Calculated properties

[RPBE on r2SCAN geometries] cubic hafnium nitride (#225), Hf-site Cd, rich limits set by the pure elements or spontaneous vacancies, ignoring other compounds (remark: not checked against measurements): Cd impurity formation energy in the Hf-rich limit, referenced to bulk Cd = 3.92 eV, Cd impurity formation energy in the N-rich limit, referenced to bulk Cd = 3.15 eV
[RPBE on r2SCAN geometries] ZrSi2 (Cmcm), Os on Zr's site (remark: not checked against measurements): solution energy of Os relative to bulk Os and bulk Zr = 3.17 eV
[optB86b-vdW on r2SCAN geometries] tetragonal TiAlN₂ (#141), Ti-site In, an ordered alloy (remark: not checked against measurements): solution energy of In relative to bulk In and bulk Ti = 5.62 eV
[PBEsol on rescaled r2SCAN geometries] orthorhombic dimolybdenum carbide (#60), B interstitial defect, most stable site, B next to 6 Mo and 2 C, B taken from B2H6 with release of H2 (remark: not checked against measurements): E_sol (no ZPE) = 0.72 eV, impurity solution energy after r2SCAN zero-point correction = 0.41 eV